At the TPSS level, CdAlAsSe (space group R3m, rhombohedral) shows a ΔH$_{f}$ of -0.53 eV atom⁻¹.